First-principles data

compound  symmetry  case  theory  remark  result
Ca$_{2}$Cu$_{4}$Si$_{3}$P  No. 99  -  DFT-HSE06  -  density of states within about 0.4 eV of the Fermi energy 0.202 states/eV per atom
CdZnGeO$_{4}$  No. 8  V$_\text{Ge}^{0}$ (6-fold site), simulation box of 28 atoms  GAM  -  total magnetization of the cell 4.001 μ_B; highest spin magnetic moment among all atomic sites 0.688 μ_B
Na$_{2}$TiF$_{6}$  No. 162  V$_\text{F}^{0}$, vs. pure elements, 27 atoms/cell  SevenNet-l3i5 (machine-learned potential)  -  formation energy E$_{f}$ 4.7 eV
Cr$_{2}$Hf$_{2}$C$_{3}$  No. 12  -  DFT-PBEsol  -  Debye temperature from elastic constants 548.3 K
Ti2TaGe2  P4/mbm  (100) surface, 13.5 Å film  DFT-HSE06  -  work function Φ 4.2 eV
Ba3Sr5Ti8O24  P4/mmm  neutral Sr vacancy (site 4 of 4), 40-atom cell, from the pure elements  MACE-MPA-0 (machine-learned potential)  -  formation energy E$_{f}$ 7.8 eV
CaAu$_{3}$Al$_{7}$  No. 167  V$_\text{Al}^{0}$ (9-fold site), vs. pure elements, 44 atoms/cell  PET-OMat-S (machine-learned potential)  -  formation energy E$_{f}$ 1.7 eV
γ-PdCl2  P21/c  sheet, 2 layers  r2SCAN+rVV10  -  electron effective mass m* 0.75 mₑ
GdCo9Si2  I41/amd  -  rMS-RPBEl  doubtful: it includes the strain energy of another functional's geometry  ΔH$_{f}$ -0.3 eV atom⁻¹
MgCu$_{2}$  No. 194  Mn$_\text{Mg}$, 1 of 12 replaced  GAM  -  density of states within about 0.4 eV of the Fermi energy 0.378 states/eV per atom; spin polarization around the Fermi energy -5.69 %; total magnetization of the cell 4.531 μ_B; highest spin magnetic moment among all atomic sites 4.117 μ_B
Mg4ZnSn3  P4/mmm  (110) surface, 11.3 Å film  DFT-r2SCAN  -  work function Φ 3.9 eV
As$_{2}$Se$_{3}$  No. 12  Re$_\text{As}$ (6-fold site), 1 of 12 replaced  DFT (LDA)  -  computed electronic gap between occupied and empty levels 0.000 eV
(110) Sr$_{4}$Mg$_{3}$Al surface  No. 123  thickness t = 14.3 Å  r2SCAN+rVV10  -  density of states within about 0.2 eV of the Fermi energy 0.827 states/eV per atom
CaPtGa5  P4/mmm  Al substituting for Ga (12-fold site), 1 in 20  DFT-PBEsol  -  energy of substitution 0.1 eV
chalcopyrite CuGaS$_{2}$  No. 122  P$_\text{Ga}$, 1 of 8 replaced  DFT-r2SCAN  -  energy of substitution 3.4 eV
WS$_{2}$O  No. 123  -  DFT-r2SCAN  -  density of states within about 0.4 eV of the Fermi energy 0.284 states/eV per atom; Voigt–Reuss–Hill shear modulus 67.10 GPa; E$_{VRH}$ 173.3 GPa; isotropic Poisson ratio (VRH) 0.291; polycrystalline P-wave velocity 6.576 km/s; aggregate shear-wave velocity V$_{S}$ 3.569 km/s
Sr$_{4}$TaTi$_{3}$O$_{12}$  No. 229  O$_\text{i}^{0}$, simulation box of 40 atoms  DFT-r2SCAN  -  density of states within about 0.4 eV of the Fermi energy 0.018 states/eV per atom
V$_{3}$Cu  No. 223  Va$_\text{V}^{0}$, V-rich environment, 32 atoms per supercell  DFT-PBEsol  -  formation energy E$_{f}$ 2.2 eV
Sr2PtNiO6  R-3  -  DFT-PBEsol  -  bulk elastic modulus 166 GPa
beta-ZrSi  -  Zn$_\text{Si}$, 1 of 12 replaced  DFT-r2SCAN  -  energy of substitution 0.8 eV
antifluorite Li2Te  Fm-3m  -  DFT-PBEsol  -  average high-frequency dielectric constant 5.110; static refractive index n(0) averaged over directions 2.261; linear birefringence (e-ray index minus o-ray index) 0.000
Mo$_{6}$PtAg  No. 200  Ag$_\text{Pt}^{0}$, simulation box of 32 atoms  HSE12s  -  density of states within about 0.4 eV of the Fermi energy 0.706 states/eV per atom
RhCo$_{5}$Ir$_{3}$  No. 44  -  PBEsol+DMFT  -  computed energy band gap 0.0 eV
Al$_{6}$As$_{5}$P  No. 8  -  DFT-PBEsol  -  average nearest-neighbor distance around As (CN = 4) 2.456 angstrom; average nearest-neighbor distance around P (CN = 4) 2.386 angstrom